Simulation summary

Within r²SCAN+rVV10, rubidium hexachlorostannate [#225] is found to have an energy above the hull (EAH) of 0.0 meV per atom, a crystal binding energy relative to isolated atoms of 3.28 eV/atom, a volumetric mass density of 3.32 g/cc and a ΔHf (incl. SOC) of -1.832 eV/atom. Experiment gives it a formation enthalpy of -1529 kJ/mol (single crystal, 298 K).
Cs2KBP2 [C2/m] was studied in r²SCAN with spin–orbit coupling, where its spin splitting of the valence band equals 0.00 meV, its k-linear spin-splitting coefficient of the valence band equals 0.00 eV Å, its spin-splitting energy ΔE (CB) equals 0.00 meV and its spin-splitting coefficient αCB equals 0.00 eV Å.
Within r2SCAN, Zr2MoAl [P4/mmm] (remark: metallic, and in good metals electrons carry most of the heat) is found to have a ratio of bulk to shear moduli (K/G) of 2.51, a longitudinal wave speed cL of 5.43 km s⁻¹, a shear-wave speed cs of 2.77 km s⁻¹, a mean sound speed of 3.10 km s⁻¹, a Debye temperature (ΘD) of 346 K and a theoretical minimum κL of 0.85 W/mK.
Within r2SCAN, Al3YC3 [#194] is found to have a ratio of bulk to shear moduli (K/G) of 1.14, a longitudinal wave speed cL of 9.64 km s⁻¹, a shear-wave speed cs of 6.12 km s⁻¹, a mean sound speed of 6.73 km s⁻¹, a Debye temperature (ΘD) of 863 K and a theoretical minimum κL of 2.3 W/mK.